Simulation summary

compound  space group  theory  volume [Å³/atom]
MnPd2  #62  r2SCAN meta-GGA  14.8
Cu4Mg2V6O21  #1  r2SCAN meta-GGA  13.3
Fr3LuF6  I4/m  r2SCAN meta-GGA  24.4
SrCuZn  #187  r2SCAN meta-GGA  23.6